Relaxed structures from a DFT study of an O vacancy near the interface of amorphous Al2O3 on monolayer MoS2

They can include metastable forms and reference structures, such as a clean host or a free molecule. Learned potentials proposed many of the starting structures, and made any amorphous part.

A periodic cell (Al120H16Mo32O187S64), relaxed in HSE06+D3(BJ):
419
Lattice="12.6898 10.9897 0 -12.6898 10.9897 0 0 0 19.6064" pbc="T T T"
S 0.413 7.213 1.548
S 0.412 18.202 1.545
S 0.387 1.742 1.619
S -4.353 4.469 1.561
S -1.171 4.469 1.562
S 1.987 4.465 1.589
S -5.938 7.212 1.568
S -2.773 7.224 1.561
S 3.589 7.205 1.56
S 6.75 7.213 1.569
S -10.679 9.955 1.573
S -7.515 9.959 1.563
S -4.352 9.961 1.566
S -1.206 9.963 1.577
S 2.011 9.955 1.573
S 5.173 9.96 1.563
S 8.336 9.963 1.564
S 11.483 9.965 1.573
S -9.103 12.716 1.563
S -5.938 12.713 1.563
S -2.766 12.711 1.57
S 0.387 12.728 1.624
S 3.586 12.715 1.563
S 6.752 12.713 1.562
S 9.923 12.713 1.568
S -7.527 15.455 1.565
S -4.354 15.457 1.561
S -1.171 15.457 1.561
S 1.987 15.453 1.586
S 5.164 15.455 1.564
S -2.773 18.213 1.559
S 3.591 18.194 1.558
Mo -2.763 3.563 3.101
Mo 0.403 3.571 3.136
Mo 3.58 3.551 3.111
Mo -4.351 6.297 3.1
Mo -1.176 6.306 3.087
Mo 1.997 6.303 3.099
Mo 5.165 6.292 3.107
Mo -9.094 9.031 3.097
Mo -5.933 9.047 3.106
Mo -2.772 9.05 3.114
Mo 0.394 9.042 3.088
Mo 3.595 9.033 3.1
Mo 6.757 9.048 3.105
Mo 9.918 9.051 3.11
Mo -10.69 11.802 3.098
Mo -7.523 11.794 3.1
Mo -4.357 11.793 3.102
Mo -1.188 11.788 3.117
Mo 2.001 11.801 3.1
Mo 5.168 11.795 3.1
Mo 8.333 11.794 3.101
Mo 11.502 11.79 3.115
Mo -5.939 14.542 3.105
Mo 3.581 14.541 3.11
Mo 6.751 14.542 3.104
Mo -2.763 14.552 3.101
Mo 0.403 14.56 3.135
Mo -4.351 17.286 3.099
Mo -1.176 17.296 3.084
Mo 1.997 17.293 3.096
Mo 5.166 17.281 3.106
Mo 0.393 20.031 3.085
S -4.35 4.467 4.643
S -1.189 4.502 4.633
S -5.935 7.212 4.642
S -2.76 7.213 4.634
S 0.407 7.218 4.63
S 3.582 7.209 4.645
S 6.755 7.213 4.641
S -10.704 9.944 4.59
S 1.987 9.945 4.595
S -7.522 9.962 4.641
S -1.177 9.955 4.646
S 5.17 9.964 4.641
S 8.336 9.967 4.649
S -9.105 12.702 4.632
S -5.941 12.71 4.643
S -2.773 12.72 4.633
S 3.587 12.704 4.633
S 6.75 12.71 4.642
S 9.918 12.72 4.634
S -7.523 15.451 4.648
S -4.349 15.457 4.642
S -1.189 15.492 4.632
S 5.168 15.451 4.647
S -2.759 18.204 4.63
S 0.407 18.208 4.627
S 3.582 18.198 4.643
S -1.177 20.946 4.643
S 0.408 1.72 4.651
S 2.001 4.485 4.656
S -4.355 9.967 4.651
S 0.409 12.71 4.652
S 2.002 15.475 4.653
H -10.703 10.611 6.591
H 1.977 10.624 6.604
H -4.344 6.966 6.786
H -4.336 17.972 6.753
H -3.642 12.907 7.042
H 9.088 13.013 7.091
O -1.295 3.506 7.336
H -9.472 13.3 7.321
H 3.223 13.301 7.338
O -1.282 14.479 7.327
O 2.251 2.611 7.362
O 2.259 13.605 7.377
O -10.405 10.877 7.47
O 2.28 10.887 7.481
O -1.027 6.568 7.699
O -4.162 6.881 7.729
O -2.12 9.13 7.671
O -1.018 17.54 7.687
O -4.162 17.869 7.695
O -2.114 20.106 7.658
O -0.331 0.626 7.842
O -0.331 11.62 7.838
O -7.966 13.012 7.768
O 4.732 13.018 7.795
O 0.763 8.88 7.868
O -3.234 12.607 7.855
O 9.478 12.642 7.884
O 0.763 19.863 7.87
O -6.07 15.548 7.977
O 6.644 15.545 8.021
O 3.843 4.773 8.109
Al -0.674 4.882 8.126
O 1.08 5.329 8.067
O 3.862 15.766 8.122
Al -0.661 15.854 8.122
O 1.091 16.314 8.068
Al 1.351 1.29 8.231
Al -1.406 2.031 8.193
Al -2.443 7.538 8.199
Al -0.676 9.86 8.231
Al 1.346 12.292 8.248
Al -1.445 12.998 8.156
Al -2.436 18.512 8.175
Al -0.679 20.845 8.227
Al 0.779 7.129 8.307
O 2.732 7.562 8.323
Al 0.782 18.112 8.305
O 2.737 18.546 8.325
O -8.132 9.878 8.428
O 4.552 9.885 8.448
Al -7.448 14.584 8.388
Al 5.258 14.586 8.418
Al 2.192 4.031 8.48
Al -10.169 9.354 8.482
Al 2.519 9.362 8.486
Al 2.212 15.028 8.49
Al -5.561 6.066 8.622
O -7.069 7.124 8.597
O 5.609 7.127 8.585
Al -5.572 17.057 8.573
Al -7.531 11.587 8.687
Al 5.168 11.591 8.709
Al 3.953 6.397 8.77
Al 3.965 17.391 8.781
O -5.858 12.047 9.112
O 6.839 12.059 9.137
O 0.504 2.748 9.199
O 0.521 13.749 9.223
Al -7.162 8.718 9.375
Al 5.514 8.712 9.385
Al -4.14 12.367 9.386
Al 8.558 12.391 9.402
O -10.327 12.077 9.67
O 2.367 12.084 9.684
O -1.797 1.924 9.949
O -1.105 4.824 9.857
O -2.572 7.206 9.901
O -1.811 12.904 9.912
O -1.099 15.796 9.851
O -2.565 18.179 9.878
O 0.249 7.301 10.008
O -0.644 9.901 10.014
O 0.245 18.285 10.005
O -0.654 20.885 10.012
O 2.626 3.735 10.162
O -5.797 9.337 10.241
O 6.879 9.343 10.244
O -10.519 9.637 10.244
O 2.168 9.646 10.248
O -3.319 11.014 10.158
O 9.373 11.025 10.158
O -7.432 14.362 10.174
O 5.271 14.373 10.208
O 2.65 14.74 10.172
O -5.079 6.184 10.321
O -5.073 17.165 10.263
O 3.703 6.142 10.524
O -7.823 11.519 10.495
O 4.871 11.525 10.514
O 3.712 17.144 10.537
O -4.655 13.553 10.604
O 8.039 13.559 10.637
Al 1.61 2.36 10.656
Al -0.902 3.278 10.689
Al 1.637 13.37 10.666
Al -0.874 14.233 10.661
Al -1.148 17.366 10.741
Al -1.146 6.396 10.755
Al -1.46 11.272 10.804
Al 11.242 11.276 10.81
Al -6.474 12.905 10.829
O 4.654 8.545 10.912
O -8.036 8.563 10.894
Al 0.595 8.833 10.91
Al 6.224 12.908 10.862
Al 0.588 19.821 10.904
Al -9.552 11.123 10.952
Al 3.141 11.12 10.957
Al 3.995 4.431 11.1
Al -4.447 10.085 11.08
Al 8.235 10.097 11.066
Al 4.012 15.436 11.12
Al -3.737 7.134 11.321
Al -3.741 18.119 11.276
O 0.175 0.926 11.388
O 0.143 11.948 11.387
Al 3.425 18.545 11.639
Al 3.436 7.519 11.655
Al 5.643 9.945 11.747
Al -7.046 9.951 11.733
Al -5.839 16.586 11.725
O 0.503 3.242 11.835
Al -5.834 5.605 11.793
O -3.506 8.825 11.837
O 9.18 8.822 11.796
O 0.518 14.245 11.839
O -2.122 3.537 12.028
O -5.615 11.158 11.976
O 7.076 11.156 11.992
Al -3.824 14.1 12.025
O -2.108 14.502 12.005
O -2.429 6.229 12.104
O 1.778 7.915 12.137
O -10.066 12.651 12.145
Al 8.857 14.108 12.065
O -2.449 17.201 12.088
O 1.762 18.91 12.133
O 5.343 4.95 12.24
O -0.105 5.695 12.246
O 2.621 12.654 12.155
O -0.121 16.686 12.245
O -0.616 8.416 12.313
O 5.335 15.954 12.294
O -0.629 19.405 12.312
O -8.765 10.347 12.421
O 3.923 10.346 12.427
O -2.031 10.825 12.485
O 10.656 10.829 12.487
O 2.883 4.382 12.637
O -6.788 13.265 12.584
O 5.904 13.266 12.62
O -4.95 15.309 12.625
O 2.885 15.374 12.649
O -4.963 4.311 12.679
O -4.928 6.788 12.739
O 7.743 6.794 12.669
Al 0.769 1.541 12.917
Al 0.761 12.544 12.913
Al -2.119 9.113 13.016
Al -2.143 20.101 12.972
Al 1.019 4.429 13.091
Al -1.724 4.938 13.089
Al 0.475 7.159 13.125
Al 1.014 15.427 13.097
Al -1.726 15.906 13.066
Al 0.459 18.152 13.123
O -6.464 9.027 13.169
O 6.222 9.019 13.184
O -3.844 12.786 13.163
O 8.848 12.786 13.194
O 4.024 7.103 13.338
O 4.016 18.13 13.319
Al -5.581 12.24 13.576
Al 7.11 12.237 13.607
Al -9.474 13.71 13.613
Al 3.209 13.701 13.625
Al -6.596 14.802 13.628
Al -2.352 12.04 13.684
Al 10.345 12.035 13.703
Al 6.106 14.799 13.683
O -11.26 11.028 13.791
O 1.419 11.033 13.786
Al -9.524 10.847 13.865
Al 3.155 10.835 13.868
Al 3.393 16.591 14.006
Al -4.537 16.7 13.997
O -0.671 1.553 14.08
O 1.489 2.859 14.128
Al 3.403 5.563 14.056
Al -4.554 5.719 14.098
O 1.57 5.873 14.144
Al -7.766 8.417 14.146
O -0.681 12.548 14.078
O 1.483 13.854 14.139
O 1.557 16.883 14.128
Al 4.919 8.393 14.153
O -0.491 4.346 14.299
O -3.028 4.795 14.302
O -0.499 15.339 14.297
O -3.041 15.756 14.277
O 4.375 3.888 14.443
O 9.493 8.67 14.422
O -3.212 8.659 14.451
O 4.358 14.867 14.474
O -0.59 7.151 14.649
Al 7.5 9.15 14.731
Al -5.19 9.16 14.73
O -8.938 12.304 14.651
O 3.748 12.288 14.66
O -6.098 16.26 14.728
O -0.621 18.14 14.657
O -5.729 10.92 14.766
O 6.963 10.905 14.784
O -5.778 13.623 14.76
O 6.899 13.6 14.811
O 6.582 16.234 14.797
O -9.003 9.52 14.922
O 3.668 9.497 14.92
O -0.963 9.755 14.893
O -0.951 20.757 14.935
Al -12.398 10.953 15.11
Al 0.265 10.959 15.092
O -2.899 11.424 15.185
O 9.793 11.426 15.204
Al -0.076 2.839 15.379
Al -0.103 13.828 15.378
O 6.044 8.234 15.48
O -6.643 8.252 15.471
Al 0.089 5.646 15.645
O -4.18 17.582 15.607
O -4.189 6.561 15.703
Al -2.527 7.124 15.736
Al 0.048 16.63 15.658
Al -2.499 18.131 15.666
O 3.683 5.801 15.844
O 3.647 16.843 15.799
Al -2.753 4.35 16.025
Al -0.135 8.381 15.969
Al -2.646 9.8 15.992
Al 10.058 9.8 15.999
Al -2.809 15.347 16.013
Al -0.136 19.379 15.987
O -1.867 2.82 16.224
O 1.152 9.644 16.198
O -1.915 13.825 16.216
Al 4.449 15.32 16.231
O 1.179 20.613 16.188
O 0.529 1.305 16.254
Al 4.68 4.307 16.259
O 0.499 12.292 16.251
O -1.65 5.672 16.387
O -4.432 9.649 16.396
O 8.267 9.618 16.393
Al 4.1 12.426 16.407
Al -8.596 12.462 16.396
Al -5.53 16.607 16.447
O -1.694 16.656 16.371
O 0.718 4.123 16.454
Al -9.782 9.547 16.497
Al 2.885 9.526 16.493
Al -5.721 13.794 16.523
O 0.675 15.106 16.47
Al -5.567 5.506 16.575
O 0.999 7.018 16.577
Al -5.605 11.041 16.601
Al 7.092 11.006 16.62
Al -2.849 12.39 16.647
Al 7.049 13.74 16.571
O 0.967 17.99 16.593
O -1.778 8.354 16.745
Al 9.872 12.386 16.669
O -1.789 19.329 16.742
O 3.442 3.063 16.824
O -4.327 4.129 16.768
O 3.379 14.007 16.809
O -4.426 15.183 16.755
O -6.942 12.316 16.856
O 5.756 12.292 16.871
O 5.933 15.073 17.035
Al 2.663 6.596 17.095
O 8.18 12.424 17.126
O -4.537 12.484 17.082
Al 2.643 17.61 17.086
Al -7.094 8.083 17.157
Al 5.564 8.059 17.158
O -9.66 11.214 17.19
O 3.018 11.19 17.19
O -9.035 8.142 17.29
O 3.656 8.137 17.293
O -2.128 11 17.457
O 10.583 10.986 17.471
Al 2.04 3.865 17.579
O 6.291 6.586 17.596
O -6.347 6.654 17.64
Al 1.985 14.817 17.594
O -6.723 9.792 17.659
O 5.982 9.751 17.68
Al -11.297 11.817 17.682
Al 1.368 11.778 17.666
H -1.359 10.882 18.038
H 11.36 10.859 18.041
O 2.617 16.289 18.184
O 2.565 5.34 18.256
H -7.212 10.219 18.364
H 5.5 10.175 18.394
O 1.585 2.405 18.541
O 1.548 13.355 18.542
O -12.328 10.864 18.672
O 0.343 10.859 18.695
H 0.567 10.014 19.077
H 0.645 21.111 19.198
H 1.052 2.437 19.349
H 1.033 13.362 19.365
